Computed values

| compound | system | functional | remark | core-level Ti 2p3/2 binding-energy shift (relative to the substrate's own line) [eV] |
|---|---|---|---|---|
| bare anatase TiO2(101) | surface Ti atom (bonded to 5 O, and to O of the adsorbate; 0.7 Å below the adsorbate-free surface's top heavy atom) beside intact adsorbed SiMe3(OMe), coverage 0.86 per nm² | HSE06 ΔSCF on r²SCAN+rVV10 geometries | its lab check passed, but had no case like this; less sure, as electrons probably drifted into a level that the hole pulls down; less sure for a transition metal in a compound | 0.04 |